Computed values

At the r²SCAN+U level, LiMn₂O₂(AsO₄) (P1̄, No. 2) shows a relative volume increase over the lattice with all lithium extracted of 5.4 %, an average voltage for full Li extraction of 3.89 V, an average binding energy of the Li atoms of 3.89 eV per atom, an energy of the fully Li-extracted structure relative to competing phases of 49 meV/atom and an energy above hull after full Li removal of 49 meV/atom.